According to GGA-PBE, zirconium cobalt bismuth antimonide (Zr4Co4BiSb3) (space group P-43m) has a ΔH_f of -0.68 eV per atom.

At the WC level, strontium cadmium phosphide (SrCd2P2) (space group P-3m1) (remark: doubtful: it includes the strain energy of another functional's geometry) shows a ΔH_f of -0.61 eV per atom.

At the PET-OMat-S (machine-learned potential) level, SnSb (space group P4/mmm) shows a ΔH_f of 0.04 eV per atom.

At the GGA-PBEsol level, yttrium scandium nitride (YScN2) (space group C2/m) shows a ΔH_f of -1.93 eV per atom.